Simulation summary

Crystal & System & Method & Remark & Total energy minus that of the polar structure [meV per 5-atom cell] \\
\hline
an α-In2Se3-type monolayer of Al2S2Se (S-Al-Se-Al-S from the bottom) & in a form with sixfold metals and the middle anion centred (AbCaB), on its own relaxed lattice & r²SCAN & not checked against measurements & 95.24 \\